Calculated properties

r2SCAN meta-GGA run on Ag6GaAl (R-3) finished: mean Bader charge on silver atoms = -0.24 e, mean Bader charge on gallium atoms = 0.31 e, mean Bader charge on aluminum atoms = 1.13 e